DFT results

Pb₅SSe₄ [I4/m], (100) facet, 9.6-Å-thick slab by N12 => ionization energy 4.35 eV
Sn₂GeSi [P2₁/m], (010) facet, 6.4 Å layer with hydrogen surface passivation by r2SCAN => EA 3.35 eV
BaTiH₄ [R3̄m] by OFR2 (remark: doubtful: the cell's symmetry or starting geometry may have kept it from a lower structure) => DOS near E_F (about ±0.4 eV) 0.470 states/eV per atom
ScIrGa [P6̄2m], (101̄0) facet, 18.2-Å-thick slab by r²SCAN+SOC => DOS near E_F (about ±0.2 eV) 0.595 states/eV per atom
NbSe₅ [Cmcm], 2D sheet, 1L by rVV10 => cleavage energy E_cl 0.35 J m-2
MnO [P-62m] by r2SCAN => DOS near E_F (about ±0.4 eV) 0.368 states/eV per atom, highest spin moment of any atom 4.320 μB; vs experiment: MnO (Fm-3m): ordered moment 5 μB (for Mn, neutron diffraction)
NiCu₆ [P1̄] by PBEsol => volume per atom 11.1 A^3/atom
Ti₅Ge₃ [P6₃/mcm], Ni-on-Ge substitution (Ni_Ge), 1 out of 12 by PBEsol => DOS near E_F (about ±0.4 eV) 0.801 states/eV per atom
Pt₃Ni, (100) slab, around 8 angstroms thick, outermost nickel swapped out for cobalt by PBEsol => mean nearest-neighbour distance 2.629 Å, thickness d from the bottommost to the topmost atom 5.714 Å, separation between a replacement atom and the closest atom in the rest of the thin film 2.578 Å
Ag₂CrO₂ [P3̄m1], neutral Cr vacancy (V_Cr), supercell size: 35 atoms by HISS => cell spin magnetic moment 13.78 μB, highest spin moment of any atom 2.210 μB
La6RhCo2 [P-31m], (11-20) surface, 10.4 Å film by r2SCAN => mean nearest-neighbour distance 2.601 Å, separation of the film's two opposite outermost atomic planes 8.862 Å, shortest interatomic distance 2.307 Å
hexagonal WSi2 [P6222], Gd substituting for W, 1 in 9 by HSE06 => energy of substitution 1.98 eV